First-principles data

* clean Cu2O(111), surface Cu atom (bonded to H and O; 0.8 Å below the adsorbate-free surface's top heavy atom) beside reacted trisilylamine (split into H8NSi3 (on Cu and O) and H (on Cu)), coverage = 0.81/nm2: r2SCAN+rVV10 (remark: another termination may be more stable; the surface is metastable, as it has a lower form; other products may be lower) r(Cu-H) 1.69 angstrom, r(Cu-O) 1.93 angstrom